Calculations on vacancy-mediated Be diffusion in cubic PtAl2 (Fm-3m) (on Al's site, paired with a vacancy of Al) with r2SCAN yield a Bader charge of Be in the lowest-energy configuration of 1.50 e, a magnetic moment of the beryllium atom in the minimum-energy configuration of 0 μB, a relaxation volume in the lowest-energy state of -11.0 Å³, a nearest beryllium-platinum separation in the lowest-energy state of 2.48 Å and a nearest beryllium-aluminum separation in the lowest-energy state of 2.89 Å.
Calculations on Be_i migration in cubic TaC (Fm-3m) with r2SCAN yield a QB(Be, TS) from Bader charge analysis of 1.55 e, a transition-state beryllium magnetic moment of 0 μB, a saddle-point relaxation volume of 11.0 Å³, a shortest Be-C interatomic distance at the saddle point of 1.62 Å and a shortest Be-Ta interatomic distance at the saddle point of 2.04 Å.
With r2SCAN, we obtain for a Ca-on-Ga substitution neighboring a Be interstitial defect in hexagonal GaN (charge +1, atom: Be with 3 N at 1.59 to 1.67 Å and 5 Ga at 2.21 to 2.53 Å, part of the defect) a ground-state partial charge on beryllium from Bader analysis of 1.67 e.
With r2SCAN, we obtain for vacancy-mediated Be diffusion in cubic Ni3Si (Pm-3m) (on Ni's site, paired with a vacancy of Ni) a QB(Be, TS) from Bader charge analysis of 1.53 e, a transition-state beryllium magnetic moment of 0 μB, a saddle-point relaxation volume of -3.3 Å³, a shortest Be-Ni interatomic distance at the saddle point of 2.30 Å and a shortest Be-Si interatomic distance at the saddle point of 2.54 Å.
With r2SCAN, we obtain for a Be-on-Zr substitution in monoclinic ZrO2 (P21/c) (charge 0, atom: Be with 3 O at 1.54 to 1.61 Å and 1 Zr at 2.79 Å, part of the defect) (remark: metastable, as the same atoms form a lower defect) a ground-state partial charge on beryllium from Bader analysis of 1.72 e.
With r2SCAN, we obtain for Be migration by the vacancy mechanism in MoSi2 (I4/mmm) (on Si's site, paired with a vacancy of Si) a QB(Be, TS) from Bader charge analysis of 1.52 e, a transition-state beryllium magnetic moment of 0 μB, a saddle-point relaxation volume of -2.8 Å³, a shortest Be-Mo interatomic distance at the saddle point of 2.38 Å and a shortest Be-Si interatomic distance at the saddle point of 2.46 Å.